According to SevenNet-0 (machine-learned potential), Nb2Rh5Cu2Al5 (P4mm) has a shear modulus (Hill average) of 32.54 GPa, a Young's modulus (Hill average) of 91.77 GPa, an elastic constant C11 of 202.9 GPa, an elastic constant C12 of 160.8 GPa, an elastic constant C13 of 152.2 GPa and an elastic constant C33 of 194.7 GPa. According to GGA-PBEsol, Pb substituting for Bi (site 1 of 3) in PtBi2 (P31m) (5.56% Pb) has a density of states within about 0.4 eV of the Fermi level of 0.417 states/eV per atom. At the GGA-PBE level, tetragonal MgZnO₂ (P4/mmm) shows a volume of 9.9 Å³ per atom. According to MACE-MPA-0 (machine-learned potential), V(O)× (site 1 of 6) in monoclinic MgCd₂Zn₃O₆ (Cm) (supercell size: 36 atoms, reference: pure elements) has a formation energy of 2.85 eV. At the PW91 level, the (11-20) surface of B2NP (R3m) (13.0 Å film) shows a theoretical band gap of 0.00 eV. At the SevenNet-0 (machine-learned potential) level, HfTiO4 (P21) shows a volume of 10.4 Å³ per atom. At the GGA-PBEsol level, a (0 1 0) slab of scotlandite (PbSO₃) (10.6 Å thick) shows a mean distance to the nearest neighbour of 1.725 Å, a distance between the film's outermost nuclei of 10.30 Å and a shortest distance between two atoms of 1.498 Å. According to GFN1-xTB (tight binding), triclinic Si₃Ge₅ (P1) has a density of states within about 0.4 eV of the Fermi level of 0.166 states/eV per atom and an energy of mixing from Si and Ge in the Ia-3 structure of -59.55 meV/atom. At the GGA-PBE level, H-LaBO₃(0 1 0) (P2₁/m) (7.7 Å thick) shows an ionization energy of 6.22 eV. According to SCAN, monoclinic SnGe₅C₆ (Cm) has an electron effective mass of 0.32 electron masses. According to MACE-MPA-0 (machine-learned potential), rhombohedral CdZrO₃ (R3c) has a volume of 13.5 Å³ per atom. At the r²SCAN level, orthorhombic TiGeO₄(0 1 0) (Cmmm) (6.4 Å thick) shows a surface energy of 0.85 J/m².